HSE06 hybrid DFT predicts that the Te_As-v_Ga complex in GaAs (charge 0, spin 1, about C3v symmetry, nucleus: Ga with 4 As at 2.44 to 2.47 Å, 2.44 Å from the atom with the most spin, mean of 3 alike) (remark: the ground state is unsure; probably depends on the cell's size; the isotropic part lacks core polarization) has a ⁶⁹Ga principal hyperfine coupling constant (smallest in magnitude) of -21.3 MHz, an intermediate-magnitude principal value of the ⁶⁹Ga hyperfine tensor of -24.1 MHz and a principal value of A(⁶⁹Ga) with the greatest magnitude of -25.5 MHz.
HSE06 hybrid DFT gives the Ca_Ga-In_Ga complex in GaN (charge +1, spin 1, about Cs symmetry, nucleus: Ga with 4 N at 1.92 to 1.96 Å, 1.96 Å from the atom with the most spin, mean of 2 alike) (remark: the isotropic part lacks core polarization) a ⁶⁹Ga principal hyperfine coupling constant (smallest in magnitude) of -47.8 MHz, an intermediate-magnitude principal value of the ⁶⁹Ga hyperfine tensor of -49.8 MHz and a principal value of A(⁶⁹Ga) with the greatest magnitude of -50.9 MHz.
HSE06 hybrid DFT gives Be on Ga's site next to Ti on Ga's site in beta-Ga2O3 (C2/m) (charge +1, spin 1/2, on the Ga site with 4 O at a mean 1.84 Å and the Ga site with 6 O at a mean 2.00 Å, about Cs symmetry, nucleus: Ga with 4 O at 1.82 to 1.86 Å, 3.24 Å from the atom with the most spin) (remark: the isotropic part lacks core polarization) a ⁶⁹Ga principal hyperfine coupling constant (smallest in magnitude) of -1.18 MHz, an intermediate-magnitude principal value of the ⁶⁹Ga hyperfine tensor of -2.50 MHz and a principal value of A(⁶⁹Ga) with the greatest magnitude of -2.75 MHz.